crystal & case & theory & result \\
\hline
clean Cu(111) single-crystal surface & ordered monolayer of the carboxylic acid C5H10O2 (R-COOH → RCOO* + ½ H2, R = butyl), 5.21 molecules per square nanometre, with 2 in the computational cell & rev-vdW-DF2 & number of gauche defects in the tails 0 per cell; number of adsorbate–surface bonds averaged over the molecules 2 per molecule; bond length ⟨r(O_mol–Cu_surf)⟩ 2.00 Å \\
bare (0001) surface of α-Al$_{2}$O$_{3}$ & ordered monolayer of the amine C12H27N (R-NH2 → RNH2*, R = dodecyl), 2.56 molecules per square nanometre, with 1 in the computational cell & rev-vdW-DF2 & number of gauche defects in the tails 0 per cell; number of adsorbate–surface bonds averaged over the molecules 1 per molecule; adsorbate–substrate bond distance r(N–Al) 1.97 Å \\